[transition-state theory on RPBE with r²SCAN+rVV10's prefactor] single adsorbed Cu atom on Cu(111) surface-alloyed with Ti to 25% of the top layer (remark: not checked against measurements; the added element's arrangement is assumed; the prefactor is assumed, and may be tenfold off): per-path rate constant for adatom exchange with a surface atom at 25 °C = 530 s⁻¹, per-path rate constant for adatom exchange with a surface atom at 100 °C = 48000 s⁻¹, per-path rate constant for adatom exchange with a surface atom at 250 °C = 8e+06 s⁻¹, per-path rate constant for adatom exchange with a surface atom at 400 °C = 1.4e+08 s⁻¹
[transition-state theory on r²SCAN+rVV10] isolated Mo adatom on Ta(110) with 25% Al in the top layer (remark: not checked against measurements; the added element's arrangement is assumed; the prefactor is assumed, and may be tenfold off): per-path rate constant for adatom exchange with a surface atom at 25 °C = 1.6e-14 s⁻¹, per-path rate constant for adatom exchange with a surface atom at 100 °C = 3.6e-09 s⁻¹, per-path rate constant for adatom exchange with a surface atom at 250 °C = 0.0045 s⁻¹, per-path rate constant for adatom exchange with a surface atom at 400 °C = 11 s⁻¹
[transition-state theory on PBEsol with r²SCAN+rVV10's prefactor] single W atom adsorbed on a pseudomorphic Pd single layer on W(110) (remark: not checked against measurements; the added element's arrangement is assumed; the prefactor is assumed, and may be tenfold off): per-path rate constant for adatom exchange with a surface atom at 25 °C = 1.2e+10 s⁻¹, per-path rate constant for adatom exchange with a surface atom at 100 °C = 4.2e+10 s⁻¹, per-path rate constant for adatom exchange with a surface atom at 250 °C = 1.7e+11 s⁻¹
[transition-state theory on PBEsol] isolated Ru adatom on Mo(110) with 25% Co in the top layer (remark: not checked against measurements; the added element's arrangement is assumed; the prefactor is assumed, and may be tenfold off): per-path rate constant for adatom exchange with a surface atom at 25 °C = 1.0 s⁻¹, per-path rate constant for adatom exchange with a surface atom at 100 °C = 310 s⁻¹, per-path rate constant for adatom exchange with a surface atom at 250 °C = 210000 s⁻¹, per-path rate constant for adatom exchange with a surface atom at 400 °C = 7.7e+06 s⁻¹